Sr-Au-Hg compound Sr2AuHg [Fm-3m, #225]
functional: r2SCAN+rVV10
exothermicity of the N2 uptake reaction: 1.87 eV per molecule

CaCuSb (calcium copper antimonide) [P63/mmc, #194]
functional: DFT-r2SCAN
exothermicity of the N2 uptake reaction: 0.00 eV per molecule
first-step N2 uptake by mass: 0.0 %

LiPt2Al [P21]
functional: DFT-r2SCAN
exothermicity of the N2 uptake reaction: 1.68 eV per molecule
first-step N2 uptake by mass: 3.3 %

half-Heusler lanthanum platinum bismuthide [F-43m, #216]
functional: DFT-r2SCAN
exothermicity of the N2 uptake reaction: 1.02 eV per molecule
first-step N2 uptake by mass: 2.6 %